Simulation summary

formula  case  method  remark  result
the aqueous cleavage of the Ge-Ge bond of Ge(GeH3)(OH)2-GeH3 (a cluster model of germanium) by OH⁻  2 further explicit waters, etchant at 1 mol/L, associative path  LC-ωPBE-D3(BJ)/SMD//B3LYP-D4  this method missed its lab check; the change with temperature is unreliable; ωB97M-V's barriers for Ge and SiGe are far above those from measured etch rates  log10 of the reaction rate per bond in 1/s from the Eyring equation at 80 °C with 1 M etchant 1.3
aqueous Si-N bond scission in Si(SiH3)2(NH2)-NHSiH3, a silicon-rich nitride cluster, by HF  3 extra explicit H2O, [etchant] = 1 M, associative pathway  LC-ωPBE-D3(BJ)/SMD//B3LYP-D4  this method missed its lab check; the change with temperature is unreliable; probably overstates the barrier, as another protonated group would leave first; a lower path may exist; ωB97M-V's Si-N barriers are far below those from measured etch rates  log10 of the reaction rate per bond in 1/s from the Eyring equation at 80 °C with 1 M etchant 3.1
H2O2-mediated scission of Ge-O in Ge(OH)3-OH, in water, with H2O2 keeping its O-O bond  3 extra explicit H2O, [etchant] = 1 M, associative pathway  r2SCAN-D4/SMD//B3LYP-D4  this method missed its lab check; the change with temperature is unreliable  log10 of the reaction rate per bond in 1/s from the Eyring equation at 80 °C with 1 M etchant 5.6
Si-N cleavage reaction in silicon nitride wet etching by aqueous H2F3⁻ (model cluster Si(NH2)F2-NHSiH3)  3 extra explicit H2O, [etchant] = 1 M, associative pathway  ωB97M-V/C-PCM//B3LYP-D4  this method missed its lab check; the change with temperature is unreliable; another path, with a much lower barrier, may be taken instead; ωB97M-V's Si-N barriers are far below those from measured etch rates  log10 of the reaction rate per bond in 1/s from the Eyring equation at 80 °C with 1 M etchant 4.6
the aqueous cleavage of the Si-O bond of Si(OH)F2-OSiH3 (a cluster model of SiO2) by OH⁻  6 further explicit waters, etchant at 1 mol/L, associative path  r2SCAN-D4/SMD//B3LYP-D4  this method missed its lab check; the change with temperature is unreliable  log10 of the reaction rate per bond in 1/s from the Eyring equation at 80 °C with 1 M etchant 5.0
H2O2-induced oxidation in water of the Ge–Si linkage in a Ge(SiH3)(OH)2–SiH3 cluster representing SiGe  multistep oxidation in 1 M etchant with 6 extra explicit solvent waters  r2SCAN-D4/SMD//B3LYP-D4  this method missed its lab check; ωB97M-V's barriers for Ge and SiGe are far above those from measured etch rates  log10 of the reaction rate per bond in 1/s from the Eyring equation at 25 °C with 1 M etchant 1.4
Si-O bond cleavage in Si(OH)3-OH by HF2⁻ in aqueous solution  2 extra explicit H2O, [etchant] = 1 M, associative pathway  r2SCAN-D4/SMD//B3LYP-D4  this method missed its lab check; the change with temperature is unreliable  log10 of the reaction rate per bond in 1/s from the Eyring equation at 80 °C with 1 M etchant 5.1
aqueous cleavage of the Si-Ge bond of SiH-Ge at a corner of a ten-atom cage cut from silicon and capped with H, as on a (111) face, with Si elsewhere (a cluster model of SiGe) by water  model with 3 extra explicit waters, reacting associatively in pure water  LC-ωPBE-D3(BJ)/SMD//B3LYP-D4  this method missed its lab check; the change with temperature is unreliable; rough, as its top isn't a saddle; ωB97M-V's barriers for Ge and SiGe are far above those from measured etch rates  common logarithm of the transition-state theory (TST) rate per bond per second in pure water at 80 °C -9.1; common logarithm of the transition-state theory (TST) rate per bond per second in pure water at 160 °C -6.4
aqueous-phase oxidation of SiF3-SiH2SiH3 (a model cluster for silicon) by HO2⁻ at the Si-Si bond  multistep oxidation in 1 M etchant with 3 extra explicit solvent waters  DLPNO-CCSD(T)/CBS//B3LYP-D4 plus ωB97M-V/SMD solvation  this method missed its lab check; the change with temperature is unreliable; another path, with a much lower barrier, may be taken instead  log10 of the reaction rate per bond in 1/s from the Eyring equation at 80 °C with 1 M etchant 1.4
the aqueous cleavage of the Zr-O bond of Zr(OH)F2-OZr(OH)3 (a cluster model of ZrO2) by F⁻  3 further explicit waters, etchant at 1 mol/L, a path on which the metal first binds the new group  LC-ωPBE-D3(BJ)/SMD//B3LYP-D4  this method missed its lab check; the change with temperature is unreliable; the metal has fewer neighbors than in many solids, so may react far more easily than its film; the metal may hold too few waters; ωB97M-V's barriers on metals are below measured ones; forms with a further bridge, which can be much lower, were left out  log10 of the reaction rate per bond in 1/s from the Eyring equation at 80 °C with 1 M etchant 2.9
Hf–N bond scission in Hf(OH)3-NH2 (oxidized Hf nitride surface cluster) by aqueous HF in the presence of H3O⁺  reactants plus 3 explicit H2O, preformed etchant complex conc. 1 M, incoming group attaches to the metal first  r2SCAN-D4/SMD//B3LYP-D4  this method missed its lab check; the change with temperature is unreliable; the metal has fewer neighbors than in many solids, so may react far more easily than its film; the metal may hold too few waters; ωB97M-V's barriers on metals are below measured ones  log10 of the per-bond transition state theory rate in s⁻¹ at 80 °C with 1 M preformed etchant complex 6.8
Sn-O hydrolysis step in acidic wet etching of SnO2 (modeled by the Sn(OH)3-OSn(OH)3 cluster) with aqueous H3O⁺  hydrolysis reaction, 4 additional explicit waters, etchant concentration 1 mol/L  r2SCAN-D4/SMD//B3LYP-D4  this method missed its lab check; the change with temperature is unreliable; the metal has fewer neighbors than in many solids, so may react far more easily than its film; the metal may hold too few waters; ωB97M-V's barriers on metals are below measured ones; forms with a further bridge, which can be much lower, were left out  log10 of the reaction rate per bond in 1/s from the Eyring equation at 80 °C with 1 M etchant 6.8; log10 of the reaction rate per bond in 1/s from the Eyring equation at 160 °C with 1 M etchant 7.9